Calculated properties

Q: What does a mean-field microkinetic model on r2SCAN+rVV10//rev-vdW-DF2 (worse than guessing on published processes) give for thermal ALD of Ir on Ir(100) from IrF6, then CH3OH (doses: 10 Pa for 2 s then 100 Pa for 10 s, with 5 s purges) (remark: this model missed its lab check; saturation is unsure, as dense layers rebuild the surface; no growth of Ir, with solid C favoured; that may be false, as this functional puts deposition too far uphill)?
A: The net growth per cycle (GPC) of Ir at 100 °C is 0.00 atoms/nm², the net growth per cycle (GPC) of Ir at 200 °C is 0.00 atoms/nm², the net growth per cycle (GPC) of Ir at 300 °C is 0.00 atoms/nm² and the net growth per cycle (GPC) of Ir at 400 °C is 0.00 atoms/nm².